Hg3Zn5S4Te4 (Pm), neutral S-on-Hg antisite (next to 4 S), 32-atom cell by HSE06 hybrid DFT => calculated width of the largest electronic gap close to EF 0.879 eV, calculated electronic gap between occupied and empty levels 0.879 eV
AgBS2 (P21), (001) surface, 14.2 Å film by HSE06 hybrid DFT => conduction band minimum below the vacuum level 3.92 eV
LaIrIn₄ (Pmma) by r²SCAN+SOC (remark: doubtful: the average over energy may be far from the value at the Fermi level itself, and can even change the other way) => N(E) within ~0.4 eV of EF 0.399 states/eV per atom
Co₂PtNi₂Al₅ (110) surface (P4/mmm), 8.0 Å film by r²SCAN+rVV10 => surface energy γ 2.17 J/m²